DFT results

AlGeZr (Cmcm, #63)
functional: rMS-RPBEl
D(E) averaged from about 0.2 eV below to about 0.2 eV above E_F: 0.450 states/eV per atom

Pt3AgNi4 (P2/m)
functional: EAM (force field)
B_0: 193 GPa

Hg2Sn2STe3 (Pmmm), on the lattice of Pb2Sn2STe3
functional: AM05
calculated energy gap: 0.00 eV

Co2CuMo (I4/mmm, #139)
functional: PBEsol
theoretical density: 10.02 g/cm3
average distance from each atom to its closest neighbor: 2.505 Å
unit-cell edge length a: 3.675 Å
unit-cell parameter c: 6.808 Å
⟨d_NN⟩ (Cu site, 12-fold coordination): 2.536 Å

BiCrF6 (R-3, #148)
functional: r2SCAN
remark: doubtful: it relaxed to a cell whose proportions differ from the given one's by over 8%
calculated energy gap: 2.86 eV

CGa3Nb5 (P63/mcm, #193)
functional: SevenNet-0 (machine-learned potential)
lowest zone-center optical phonon frequency (negative if imaginary): 54.00 1/cm

elemental sulfur (P21/c, #14), at 2 GPa
functional: GLLB-SC
orientationally averaged effective hole mass (harmonic average): 1.314 mₑ

O4Te3U4 (I4/mmm, #139), +1.5% strain applied along the [001] axis
functional: optPBE-vdW
remark: doubtful
calculated energy gap: 0.00 eV

InSb (Cmcm)
functional: r2SCAN
calculated energy gap: 0.00 eV
measured: InSb (sphalerite, F-43m): band gap = 0.18 eV (at Γ)

rock-salt ZrC (Fm-3m)
functional: LDA
second-order elastic constant C44: 158.2 GPa
isotropic Poisson ratio (VRH): 0.212
speed of sound (longitudinal, polycrystalline): 8.396 km s⁻¹
v_t (polycrystal): 5.076 km s⁻¹
Debye temperature from elastic wave velocities: 718.8 K
measured: C44 = 159.3 GPa (single crystal, 298 K, carbon-deficient, ZrC0.89 to ZrC0.94), Poisson's ratio = 0.196 (cubic, 293 K, polycrystal average from single-crystal data), longitudinal speed of sound = 8.24 km/s (298 K), Debye temperature = 617 K (NaCl type, 298 K, diffraction, X-ray Debye-Waller factors)

MnPd2 (Cmcm, #63)
functional: MS-PBEl
remark: not the ground state
D(E) averaged from about 0.2 eV below to about 0.2 eV above E_F: 0.472 states/eV per atom
electron spin polarization in an energy window around E_F: -15.07 %
max. atomic spin moment m_s: 4.076 μ_B
measured: MnPd2 (orthorhombic, Pnma): ordered moment = 4 μB (powder, for Mn, sample with 32 at% Mn, neutron diffraction)

CHfNV (R3m, #160), +1.5% [1-100] uniaxial strain, lateral dimensions fixed
functional: PBEsol
calculated energy gap: 0.00 eV

Mn2Hf2CSi2 (I4/mmm)
functional: PBEsol
formation energy: -0.68 eV atom⁻¹

OSc4Zr (C2/c, #15), +3% strain applied along the [100] axis
functional: r2SCAN
cell volume per atom: 20.3 A^3/atom

As4Ga2Sr3 (C2/c, #15), -0.8% (100) biaxial strain
functional: PBEsol
calculated smallest direct gap: 0.772 eV

CdO6TiW (P-31c, #163)
functional: PBEsol
orientationally averaged effective hole mass (harmonic average): 0.978 mₑ
Voigt–Reuss–Hill shear modulus: 53.59 GPa
polycrystalline Young's modulus (Hill): 141.5 GPa
second-order elastic constant C11: 282.5 GPa
second-order elastic constant C12: 146.1 GPa

Mg5SSeTe3 (R3m, #160), -1.2% strain applied along the [1-100] axis
functional: HSE06
calculated smallest direct gap: 2.453 eV
energy relative to the unstrained structure: 0.595 meV/atom
uniaxial stress (tension positive): -0.514 GPa

MoNb (Pm-3m, #221), -2% strain applied along the [110] axis
functional: PBEsol
D(E) averaged from about 0.2 eV below to about 0.2 eV above E_F: 0.569 states/eV per atom
⟨v_F⟩: 8.546 10⁵ m/s
energy relative to the unstrained structure: 4.908 meV/atom
uniaxial stress (tension positive): -4.547 GPa

Ge2Pu (C2/c, #15), +2.25% strain applied along the [001] axis
functional: optB86b-vdW+SOC
magnetization M: 0.00 Bohr magnetons per atom

C3H5N9 (P-1), -1% biaxial strain in the (001) plane
functional: HSE06+D3
calculated energy gap: 4.65 eV

Ca2MoO6Sc (C2/m, #12)
functional: PBEsol
remark: doubtful
electron spin polarization in an energy window around E_F: 13.76 %
max. atomic spin moment m_s: 0.175 μ_B

CuNi4Pt3 (I4/mmm, #139), at 10 GPa
functional: PBEsol
magnetization M: 0.31 Bohr magnetons per atom

B19 MoRh (Pmma), -1.2% uniaxial strain along [100]
functional: r2SCAN
first-shell Mo bond distance (max.): 2.791 Å
mean strain normal to the load axis: 0.327 %

RbNa2ReO4 (I-4)
functional: PBEsol
remark: doubtful
CBM effective mass: 3.29 mₑ